When a surface W atom (bonded to 10 W, and to Si of the adsorbate; level with the adsorbate-free surface's top heavy atom) beside reacted Si(nPr)(OMe)3 (split into C5H13O2Si (on W) and CH3O (on W)) on clean W(110) (at a coverage of 0.67/nm²) is calculated with r²SCAN ΔSCF on r²SCAN+rVV10 geometries (remark: its lab check passed, but had no case like this; other products may be lower), the core-level W 4f7/2 binding energy (from the Fermi level, calibrated to one measured line) is 30.87 eV, the core-level W 4f7/2 binding-energy shift (relative to the substrate's own line) is -0.52 eV, the initial-state part of the W 4f7/2 shift (relative to the substrate's own line) is -0.42 eV and the final-state (screening) part of the W 4f7/2 shift (relative to the substrate's own line) is -0.10 eV.